Computed values

gas-phase electron-impact dissociative ionization e + GaH₂(NH₃) → GaH(NH₃)⁺ + H + 2e
functional: B2GP-PLYP-D3(BJ)//ωB97X-D3(BJ)
remark: not checked against measurements
thermochemical threshold energy at 0 K: 8.85 eV

gas-phase dissociative electron attachment e⁻ + InEtCl → InCl + C2H5⁻
functional: PBE0-D3(BJ)//ωB97X-D3(BJ)
remark: not checked against measurements
thermochemical threshold energy at 0 K: 0.85 eV

gas-phase ion-pair formation e⁻ + BH2(NEtMe) → BH2⁻ + NEtMe⁺ (rearranged) + e⁻
functional: PBE0-D3(BJ)//ωB97X-D3(BJ)
remark: not checked against measurements; a ground state's spin is unsure
thermochemical threshold energy at 0 K: 10.34 eV

the gas-phase dissociative ionization e⁻ + CH2CN → CH2C + N⁺ + 2 e⁻, parent molecule: cyanomethyl radical
functional: r2SCAN-D4//ωB97X-D3(BJ)
remark: not checked against measurements
thermochemical threshold energy at 0 K: 21.49 eV

gas-phase dissociative electron attachment e⁻ + Zr(tBu)Cl3 → ZrCl3⁻ + tBu
functional: ωB97M-V//ωB97X-D3(BJ)
remark: not checked against measurements; a ground state's spin is unsure
thermochemical threshold energy at 0 K: 1.19 eV

gas-phase negative ion formation via e⁻ + InF(OH) → In(OH) + F⁻
functional: r2SCAN-D4//ωB97X-D3(BJ)
remark: not checked against measurements
thermochemical threshold energy at 0 K: -0.23 eV

the gas-phase dissociative ionization e⁻ + TiMeF → TiMe⁺ + F + 2 e⁻
functional: CCSD(T)//ωB97X-D3(BJ)
remark: not checked against measurements
thermochemical threshold energy at 0 K: 12.94 eV

gas-phase electron-impact dissociative ionization CO + e⁻ → C⁺ + O + 2e⁻
functional: B2GP-PLYP-D3(BJ)//ωB97X-D3(BJ)
remark: not checked against measurements
thermochemical threshold energy at 0 K: 22.26 eV